Task: estimate the RPBE//rev-vdW-DF2 result for Zr(CH3)2Cp2 adsorbed on Si-terminated ZrSi2(021) (axes c < a < b) (remark: the same calculation in rev-vdW-DF2 missed its lab check).
Answer: surface binding energy of the adsorbate, E_b (negative if bound) 0.08 eV and formation energy with Zr(s), CH₄(g) and H₂(g) as reference states 12.68 eV

Task: estimate the RPBE//rev-vdW-DF2 result for Cl* on O-precovered (12.3 nm⁻²) Ru/Si-terminated CsCl-type RuSi(110) (0.97 nm² of surface per periodic cell) (remark: the same calculation in rev-vdW-DF2 missed its lab check on clean surfaces; the surface itself rearranges; the layer rearranges into a higher form than its reference, and a lower one may exist; an adsorbed state may be short-lived; the layer has a lower arrangement that the search missed; the search may have missed a lower arrangement of the layer; may include a further rebuilding of the surface).
Answer: surface binding energy of the adsorbate, E_b (negative if bound) -2.85 eV